DFT results

Within HSE06+D3, C2H8BrNOGe (P-1) (at 4.5 GPa) is found to have a unit cell dimension a of 5.525 angstrom, a cell parameter along the b axis of 5.904 angstrom, a lattice constant c of 8.342 angstrom, a ρ of 2.786 g/cm^3, a mean NN distance of 1.318 angstrom and a mean distance d$_{avg}$ of the 2 nearest atoms from the Br site of 2.470 angstrom. CoIn2TiO6 (R3) (+0.75% biaxial strain in the (0001) plane) was studied in DFT (PBEsol), where its relative change in the (0001) interplanar spacing equals -0.792 %.